With DFT-PBEsol, we obtain for the (11-20) surface plane of ZnSiN2 (No. 166) (5.6 Å slab) an average distance from each atom to its closest neighbor of 1.828 Å, a slab thickness d between the centres of the outermost atoms of 4.554 Å and a smallest interatomic separation of 1.731 Å.
With DFT (LDA), we obtain for the (010) surface plane of AuCu3Sn4 (No. 12) (8.5 Å slab) (remark: doubtful: it includes the strain energy of another functional's geometry) a surface formation energy of 1.1 J/m².
With WC, we obtain for a neutral missing oxygen atom (V_O) (site 1 of 3) in GeSi2O6 (No. 5) (36-atom cell, μ_i = μ_i(pure element)) (remark: doubtful: it includes the strain energy of another functional's geometry) an E_form of 3.9 eV.
With DFT-PBE, we obtain for a substitutional tin impurity at the bismuth site (Sn_Bi) in Li2NbBiO6 (No. 148) (substitution level 1/4) a ΔE_sub of -0.8 eV.